Calculated properties

formula  symmetry  functional  remark  electron effective mass [m_0]
copper diphosphide  P2₁/c, #14  PBE  doubtful  0.46
TiCl4  P2/c  PBE+D3(BJ)  doubtful  3.77